Simulation summary

| Crystal | Case | Method | Remark | Nb self-force constant along the softest principal axis [eV/Å²] | Middle eigenvalue of the on-site force-constant matrix of Nb [eV/Å²] | Nb self-force constant along the stiffest principal axis [eV/Å²] |
|---|---|---|---|---|---|---|
| 4H-SiC | niobium-on-silicon substitution (Nb_Si), 4H, Si(k) site, q = +1 | HSE | from a small supercell, whose images affect the defect strongly | 26.1 | 32.2 | 32.2 |